First-principles data

crystal, space group, case, functional, surface energy γ [J m⁻²]
barium zinc oxide(130), "Cmcm, #63", Zn termination above Ba, r²SCAN, 0.7
MgIr3Ga2, P4/mmm, "(001) surface, ending in half a plane of Ir over Ga", r²SCAN, 2.3
AgAsCa(101̄0), "P6̄2m, #189", half a layer of AgAsCa termination above Ag, r²SCAN, 1.0
AgGaHg₂S₄(110), "I4̄2m, #121", half a layer of Hg termination above S, r²SCAN, 0.3
AgCuTiTe3, C2/m, "(40-1) surface, ending in AgTe over Te", r2SCAN+rVV10, 0.4
OTi₆(112̄2), "P3̄1c, #163", 3 Ti termination above O, r²SCAN, 2.1
CuInO₃SSr₂(101), "P4/nmm, #129", O termination above In, r²SCAN, 0.7
Pb2ZrTiO6, Cm, "(010) surface, ending in half a plane of O over Pb2ZrTiO2", r²SCAN, 1.1
Mg2Sn3O8, P63mc, "(11-20) surface, ending in O over half a plane of Sn2O2 and Mg2SnO4", r²SCAN, 1.6
MgPtSi(001), "Pnma, #62", Mg termination above Si, r²SCAN, 1.4
Fe₁₀Si(511̄), "C2/m, #12", Fe₁₀Si termination above Fe₁₀Si, r²SCAN, 2.5
TiIr, Pm-3m, "(100) surface, ending in half a plane of Ti over Ir", r²SCAN, 2.4
Mg4(CN2)N2, Pnma, "(102) surface, ending in N (out of MgCN5) over C (out of MgC), Mg (out of MgC), Mg, MgN, MgCN4 (out of MgCN5) and 2 N", r²SCAN, 1.2
Ag₂La(001), "Imma, #74", 2 Ag termination above La, r²SCAN, 1.0
Fe₄SnTi(100), "F4̄3m, #216", half a layer of Sn termination above 2 Fe, r²SCAN, 2.1
rhombohedral tetraaluminium tricarbide(011̄5), "R3̄m, #166", Al termination above Al and C, r²SCAN, 2.2
O₈PbRb₂Se₂(101̄1), "R3̄m, #166", half a layer of Pb termination above Rb, r²SCAN, 0.3
BeTe₂Zn(010), "Pmn2₁, #31", ZnTe termination above BeTe, r2SCAN+rVV10, 0.5
Th2O(PO4)2, Cmce, "(100) surface, ending in 2 O over Th2O5P2", r²SCAN, 0.6
zinc tungsten oxide(011), "P2/c, #13", O termination above Zn, r²SCAN, 0.8
PtSY₂(021), "Cmcm, #63", Y termination above Pt, r²SCAN, 1.5
kusachiite (bismuth cuprate), -, "(110) surface, half a layer of Bi termination above 2 O", r²SCAN, 0.6
ε-NiIn, P6/mmm, "(10-11) surface, ending in half a plane of Ni over In", r²SCAN, 1.4
apatite-type Ba₁₀O₂₄P₆S(011̄2), -, "BaO (out of Ba₃O) termination above O, O (out of PO₃), half a layer of Ba, PO₂ (out of PO₃), 2 Ba (out of Ba₃O) and Ba", r²SCAN, 0.6